Compound & Space group & Case & Method & Remark & ΔEf [eV atom⁻¹] \\
\hline
PbCd2ZnSe4 & No. 1 & - & DFT-r2SCAN & - & -0.66 \\
Zr2SnB & No. 166 & - & DFT-HSE06 & doubtful: it includes the strain energy of another functional's geometry & -0.67 \\
W5Mo & P4/mmm & - & DFT-HSE06 & doubtful: it includes the strain energy of another functional's geometry & 0.00 \\
Cd3Hg2ZnTe6 & No. 156 & - & DFT-HSE06 & - & -0.48 \\
MgZn3SSe3 & No. 156 & - & PET-OMat-S (machine-learned potential) & - & -0.85 \\
Cu6AuSn & No. 187 & - & DFT (LDA) & doubtful: it includes the strain energy of another functional's geometry & -0.01 \\
LiNaTa2S6 & Amm2 & - & LAK & doubtful: it includes the strain energy of another functional's geometry & -1.16 \\
ordered Hf0.5Ti0.5Pd2 & No. 51 & - & DFT-r2SCAN & doubtful: it relaxed to a cell whose proportions differ from the given one's by over 8% & -0.74 \\
Mg3Y3ZnSi2 & No. 189 & - & PET-MAD-S 1.6 (machine-learned potential) & - & -0.61 \\
Ti6VCrMn8 & No. 139 & - & DFT-PBEsol & - & -0.27 \\
Bi4Sb2Se9 & Cm & - & PET-OMat-S+D3(BJ) (machine-learned potential) & - & -0.36 \\
CuAg6Sb2 & No. 189 & - & PET-OMat-S (machine-learned potential) & - & 0.14 \\
Sc2Co2Al & Immm & - & DFT-HSE06 & - & -0.24 \\
Li2CuTaS4 & No. 7 & - & PET-MAD-S 1.6 (machine-learned potential) & - & -1.16 \\
SrNb6O16 & No. 38 & - & DFT-HSE06 & - & -2.81 \\
InGeTe3 & P-31m & - & r²SCAN+rVV10 & - & -0.26 \\
RbAgSiCl6 & No. 149 & - & rMS-RPBEl & - & -1.04 \\
TiNiPt2AlGa & No. 25 & ordered Pmm2 structure with 100% unlike-atom pairs & DFT-r2SCAN & - & -0.71 \\
ordered MgSe0.5Te0.5 & No. 8 & ordered variant in Cm & MACE-MPA-0 (machine-learned potential) & - & -1.07 \\
LaMn2Al5 & No. 139 & - & PET-OMat-S (machine-learned potential) & - & -0.23 \\
Cr3GeP & No. 63 & - & SevenNet-0 (machine-learned potential) & - & -0.28 \\
Au2AgPd7Sn2 & Cm & - & DFT-r2SCAN & - & -0.27 \\
CrPt4 & No. 87 & - & MACE-MPA-0 (machine-learned potential) & not the ground state & -0.16 \\
PbHgSe2 & No. 26 & - & DFT-HSE06 & - & -0.36 \\